| Crystal | Case | Functional | Remark | a_iso(¹⁴N) [MHz] | b(¹⁴N) in A∥ = a + 2b [MHz] | e²Qq/h (¹⁴N) [MHz] | Local spin population from Voronoi analysis [electrons] |
|---|---|---|---|---|---|---|---|
| beta-trisilicon tetranitride | H–Ge complex (H_{i}–Ge_{Si}), charge 0, spin 1/2, about Cs symmetry, nucleus: N with 3 Si at 1.74 Å, 3.61 Å from the atom with the most spin | DD-PBE0 on HSE06 geometries | this charge is never the stable one | 1.79 | 0.97 | -2.34 | 0.025 |